r²SCAN gives HfZr2Ir2PdAl3 (Amm2) a bare plasma frequency ω$_{pl}$ of 3.76 eV, an rms band velocity at the Fermi level of 4.79 ×10⁵ m/s, a ρλ of 18.4 ×10⁻¹⁶ Ω m², a minimum plasma frequency of 1.87 eV, a plasma frequency along the direction where it is highest of 5.94 eV and a product of bulk resistivity and mean free path (ρ$_{0λ}$) along the optimal axis of 7.95 ×10⁻¹⁶ Ω m². r²SCAN gives Cu3 Pt5 (No. 166) a bare plasma frequency ω$_{pl}$ of 6.67 eV, an rms band velocity at the Fermi level of 6.67 ×10⁵ m/s, a ρλ of 7.70 ×10⁻¹⁶ Ω m², a minimum plasma frequency of 5.69 eV, a plasma frequency along the direction where it is highest of 7.11 eV and a product of bulk resistivity and mean free path (ρ$_{0λ}$) along the optimal axis of 6.99 ×10⁻¹⁶ Ω m². r2SCAN+rVV10 gives LiBiSn2Se4 (P2/m) a bare plasma frequency ω$_{pl}$ of 0.67 eV, an rms band velocity at the Fermi level of 3.79 ×10⁵ m/s, a ρλ of 514 ×10⁻¹⁶ Ω m², a minimum plasma frequency of 0.54 eV, a plasma frequency along the direction where it is highest of 0.77 eV and a product of bulk resistivity and mean free path (ρ$_{0λ}$) along the optimal axis of 434 ×10⁻¹⁶ Ω m². r²SCAN gives Ca2 Mg3 Pt2 (No. 12) a bare plasma frequency ω$_{pl}$ of 4.48 eV, an rms band velocity at the Fermi level of 6.04 ×10⁵ m/s, a ρλ of 15.9 ×10⁻¹⁶ Ω m², a minimum plasma frequency of 4.03 eV, a plasma frequency along the direction where it is highest of 4.73 eV and a product of bulk resistivity and mean free path (ρ$_{0λ}$) along the optimal axis of 14.4 ×10⁻¹⁶ Ω m². r²SCAN predicts that Ga1 Ti4 Zn3 (No. 47) has a bare plasma frequency ω$_{pl}$ of 4.01 eV, an rms band velocity at the Fermi level of 4.60 ×10⁵ m/s, a ρλ of 14.7 ×10⁻¹⁶ Ω m², a minimum plasma frequency of 2.94 eV, a plasma frequency along the direction where it is highest of 4.67 eV and a product of bulk resistivity and mean free path (ρ$_{0λ}$) along the optimal axis of 11.0 ×10⁻¹⁶ Ω m². r²SCAN gives TaNb4Ni4P4 (I4/m) a bare plasma frequency ω$_{pl}$ of 2.38 eV, an rms band velocity at the Fermi level of 2.70 ×10⁵ m/s, a ρλ of 24.5 ×10⁻¹⁶ Ω m², a minimum plasma frequency of 2.30 eV, a plasma frequency along the direction where it is highest of 2.54 eV and a product of bulk resistivity and mean free path (ρ$_{0λ}$) along the optimal axis of 22.5 ×10⁻¹⁶ Ω m². r²SCAN predicts that Ni3 Ti1 Zn2 (No. 164) has a bare plasma frequency ω$_{pl}$ of 3.26 eV, an rms band velocity at the Fermi level of 3.11 ×10⁵ m/s, a ρλ of 15.2 ×10⁻¹⁶ Ω m², a minimum plasma frequency of 2.44 eV, a plasma frequency along the direction where it is highest of 3.60 eV and a product of bulk resistivity and mean free path (ρ$_{0λ}$) along the optimal axis of 12.5 ×10⁻¹⁶ Ω m². r²SCAN gives Ag4Au4Bi (I4/mmm) a bare plasma frequency ω$_{pl}$ of 5.85 eV, an rms band velocity at the Fermi level of 9.21 ×10⁵ m/s, a ρλ of 13.8 ×10⁻¹⁶ Ω m², a minimum plasma frequency of 5.81 eV, a plasma frequency along the direction where it is highest of 5.91 eV and a product of bulk resistivity and mean free path (ρ$_{0λ}$) along the optimal axis of 12.8 ×10⁻¹⁶ Ω m².